Computed values

r2SCAN run on interstitial O at the (112)[1-10] symmetric tilt grain boundary in C11b WSi2, one solute atom per 0.82 nm² (remark: not checked against measurements) finished: change in ideal work of separation per segregant atom, Rice-Wang thermodynamic model, segregant remaining at its as-fractured site (negative if embrittling) = -1.86 eV, change in work of separation per area, solute retained at the site exposed by cleavage = -0.36 J/m^2, free-surface segregation energy of an interstitial solute in bulk WSi2, solute at its post-cleavage position without relocation (negative if favourable) = -3.90 eV
harmonic transition-state theory on optB88-vdW//rev-vdW-DF2 run on decomposition of (CH3)3CNH2* into CH3C(CH2)(CH3)NH2* and H* over Ru(0001) with MeCp preadsorbed at 1.9 × 10¹⁴ cm⁻², 1.59 nm² cell (remark: the same calculation in rev-vdW-DF2 missed its lab check on clean surfaces' barriers; any barrier to entering the layer is left out; may be too fast, as any rise to the separated fragments isn't counted) finished: log10 of the reactive sticking probability at 300 °C, assuming no blocking by the layer = -0.5
DD-PBE0 on HSE06 geometries run on aluminum nitride AlN, Zr–Zr complex (Zr_Al–Zr_Al), charge -1, spin 1/2, about Cs symmetry, nucleus: Zr with 5 N at 2.11 to 2.62 Å, part of the defect and with the most spin (remark: not checked against measurements) finished: e²qQ/h (⁹¹Zr) = 30.6 MHz
HSE06//r²SCAN+rVV10 run on F/GaAs(110) with 22.2 F atoms nm⁻² adsorbed on the originally clean surface, reaction 1/2 F2(g) → F(surface), 1.35 nm² cell (remark: r2SCAN+rVV10 missed its lab check on metals; a rebuilt layer, which a real surface needn't reach) finished: cumulative average reaction energy up to this coverage, starting from zero = -3.22 eV, average ΔE of reaction over the coverage range from 17.7 per nm² to the present coverage = -3.05 eV